With DFT-r2SCAN, we obtain for a BeNiW(010) slab (Pnma, no. 62) (no spin) a work function of 4.59 eV.

Calculations on Sn₂HgCu₂O₄ (P-3m1, no. 164) with r2SCAN+rVV10 yield a density of 7.35 g/cm³, an energy above competing phases of 373 meV/atom, a cohesive energy of 3.97 eV/atom and a states at Fermi level of 0.15 per eV per atom.

With DFT-r2SCAN, we obtain for Co₂Mn₃Ge₅ (P2/m, no. 10) a formation energy of -0.08 eV per atom.

Calculations on silver iodide (AgI) (Fm-3m, no. 225) with r2SCAN+rVV10 yield a bulk modulus of 43 GPa. In experiments on it, the bulk modulus is 26 GPa (B1, 298 K, high-pressure phase, extrapolated to zero pressure, Birch-Murnaghan fit with K0' assumed 5.4, high-pressure X-ray diffraction).

Calculations on Ga₂KSbSe₂ (P-4m2, no. 115) with r2SCAN+rVV10 yield a density of 4.66 g/cm³, an energy above competing phases of 101 meV/atom and a cohesive energy of 3.25 eV/atom.

Calculations on Pt₂MoTi (Pmma, no. 51) with DFT-r2SCAN yield a formation energy of -0.67 eV per atom.

Calculations on Sc2Ir2B (Pmmm) with DFT-r2SCAN yield a density of 11.10 g/cm³, an energy above competing phases of 139 meV/atom, a cohesive energy of 6.58 eV/atom and a states at Fermi level of 0.33 per eV per atom.

With r2SCAN+rVV10, we obtain for stannite copper cadmium tin sulfide (I-42m, no. 121) a magnetic moment of 0.00 μB per atom.